First-principles data

[PET-OMAD-S (machine-learned potential)] SnInRh2 (space group P4/mmm, tetragonal) (remark: without LO-TO splitting): highest optical phonon frequency at Γ = 202 1/cm
[DFT (PBEsol)] PdBa2Se (space group R-3m, rhombohedral): ΔEf = -1.15 eV/atom